Crystal & Symmetry & System & Theory & Remark & Result \\
\hline
ordered In$_{0.8}$Al$_{0.2}$P$_{0.6}$As$_{0.4}$ & R3m, No. 160 & (11$\bar{2}$0) surface, 8.4 Å film & DFT-PBE & - & mean NN distance 2.518 Å; film thickness (nucleus to nucleus) 7.240 Å; closest atom–atom distance 2.335 Å \\
AlInO$_{3}$ & P6$_{3}$/mmc, No. 194 & point defect $\mathrm{In_{i}}^{×}$, 30-atom cell & DFT-PBE & - & cell spin magnetic moment 0.946 μB; highest spin moment of any atom 0.534 μB \\
hafnium oxide & Pca2$_{1}$, No. 29 & (100) surface, 10.5 Å film & PBE0@PBE & - & ionisation energy 8.68 eV \\
In2PAs & R3m & - & PBE+D4 & doubtful: it includes the strain energy of another functional's geometry & E$_{f}$ -0.18 eV per atom \\
BaSrF4 & R-3m & (11-20) surface, 8.6 Å film & DFT-PBEsol & - & ionisation energy 6.06 eV \\
GeSb2Se2Te2 & R-3m & (0001) surface, 13.0 Å film & DFT-PBEsol & - & specific surface energy 0.27 J/m² \\
211 MAX phase AlZr$_{2}$C & - & point defect $\mathrm{V_{Zr}}^{×}$, 32-atom cell & DFT-r2SCAN & - & electronic DOS in a window of about ±0.4 eV centered on the Fermi energy 0.477 states/eV per atom \\
Sn$_{2}$MgO$_{3}$ & P2$_{1}$/m, No. 11 & (010) surface, 8.0 Å film & DFT-PBE & - & ionisation energy 4.66 eV \\
titanium orthosilicate & Cmmm, No. 65 & (100) surface, 12.6 Å film & DFT-r2SCAN & - & ionisation energy 7.98 eV \\
MoWSi4 & Cmmm & neutral Si vacancy (next to 3 Mo, 5 Si and 2 W), 36-atom cell & DFT-PBEsol & - & electronic DOS in a window of about ±0.4 eV centered on the Fermi energy 0.306 states/eV per atom \\
iron diantimonide & Pnnm, No. 58 & (010) surface, 16.1 Å film & DFT-PBEsol & doubtful & electronic DOS in a window of about ±0.2 eV centered on the Fermi energy 0.639 states/eV per atom \\
ordered LiCl$_{0.75}$Br$_{0.25}$ & C2/m, No. 12 & (010) surface, 3.6 Å film & DFT-r2SCAN & - & calculated lowest direct bandgap 5.771 eV \\
NiMnCl$_{2}$Br$_{2}$ & C2/m, No. 12 & ultrathin sheet, 1 layer & DFT (LDA) & - & ionisation energy 5.94 eV \\
ordered AlP$_{0.8}$As$_{0.2}$ & Imm2, No. 44 & (100) surface, 5.8 Å film & PET-OMAD-S (machine-learned potential) & - & specific surface energy 1.01 J/m² \\
fluorite-type lutetium dihydride & - & point defect $\mathrm{V_{H}}^{×}$, 24-atom cell, Lu-rich & DFT-PBEsol & - & ΔE$_{f}$ 0.32 eV \\
3R-molybdenum diselenide & R3m, No. 160 & - & PET-MAD-S 1.6+D3(BJ) (machine-learned potential) & - & isotropic shear modulus μ (Hill approximation) 33.81 GPa; E$_{VRH}$ 79.86 GPa; elastic stiffness c11 165.4 GPa; elastic stiffness c12 26.27 GPa; elastic stiffness c13 9.74 GPa; elastic stiffness c33 39.98 GPa \\
A15 trichromium silicide & - & point defect $\mathrm{As_{Si}}$, 12.5% As & TPSS & - & electronic DOS in a window of about ±0.4 eV centered on the Fermi energy 0.696 states/eV per atom \\
FeCoPtNi & Cm & - & DFT-PBEsol & - & crystallographic density D$_{x}$ 12.82 g/cc; mean NN distance 2.506 Å; unit-cell edge length a 5.127 Å; b-axis length 8.266 Å; c lattice constant 5.142 Å; conventional-cell β 118.8 degrees \\
ordered MgAl$_{1.5}$In$_{0.5}$S$_{4}$ & R$\bar{3}$m, No. 166 & - & DFT-PBE & - & mean electronic dielectric constant ε$_{∞}$ 5.798 \\
MoNbSe$_{4}$ & P$\bar{6}$m2, No. 187 & point defect $\mathrm{In_{Mo}}$, 1 in 4 & r2SCAN+D3(BJ) & - & unit-cell edge length a 3.458 Å; c lattice constant 12.80 Å; average bond length at the dopant site (6 nearest neighbors) 2.698 Å; per-atom volume change ΔV/V$_{0}$ 4.015 % \\
Heusler Ni2MnSn & Fm-3m & (110) surface, 8.6 Å film & WC & - & electronic DOS in a window of about ±0.2 eV centered on the Fermi energy 0.644 states/eV per atom; degree of spin polarisation around E$_{F}$ -30.65 %; highest spin moment of any atom 4.113 μB \\
ordered Sr$_{0.5}$Ca$_{0.5}$Zn$_{2}$P$_{2}$ & C2/m, No. 12 & (010) surface, 8.0 Å film & HSE06@PBE & - & electron affinity (EA) 2.46 eV \\
ordered In$_{0.75}$Al$_{0.25}$As & Pmm2, No. 25 & - & AM05 & - & cell volume per atom 27.1 Å3/atom \\
Zn2SiO4 & I-42d & neutral Zn vacancy, 28-atom cell, from the pure elements & PET-OMat-S (machine-learned potential) & - & ΔE$_{f}$ 6.14 eV \\
ordered Ge$_{0.5}$Si$_{0.5}$O$_{2}$ & P2$_{1}$, No. 4 & - & PBE0@PBE & - & calculated E$_{gap}$ 6.67 eV \\
In2PBr & Pmn21 & sheet, 2 layers & DFT (LDA) & - & electron affinity (EA) 5.62 eV \\
CdHgTe2 & Pmc21 & (110) surface, 4.0 Å film & PBEsol+D3(BJ) & doubtful: it includes the strain energy of another functional's geometry & specific surface energy 0.36 J/m² \\
Hg3Li & P63/mmc & - & DFT-PBEsol & - & electronic DOS in a window of about ±0.2 eV centered on the Fermi energy 0.289 states/eV per atom \\
α-Zr & P63/mmc & (11-20) surface, 8.1 Å film & DFT-PBEsol & - & electronic DOS in a window of about ±0.2 eV centered on the Fermi energy 1.109 states/eV per atom \\
CdPdCa$_{2}$ & Amm2, No. 38 & - & DFT-PBE & - & lowest optical phonon frequency at Γ (imaginary shown as negative) 71.48 cm^-1 \\
ordered Ta$_{1.5}$Nb$_{1.5}$CB$_{2}$ & P$\bar{3}$m1, No. 164 & point defect $\mathrm{Cl_{C}}$, 1 in 6 & DFT-PBEsol & - & electronic DOS in a window of about ±0.4 eV centered on the Fermi energy 0.286 states/eV per atom \\
MgAgSb & F-43m & Ge substituting for Sb, 1 in 8 & r2SCAN+SOC & doubtful: it includes the strain energy of another functional's geometry & energy of substitution 0.53 eV \\